Sb4Se5S, 2D form / PBEsol (remark: doubtful: the cell and its end members may not have kept one structure) / energy of mixing from Sb2S3 and Sb2Se3 as such sheets -3.402 meV/atom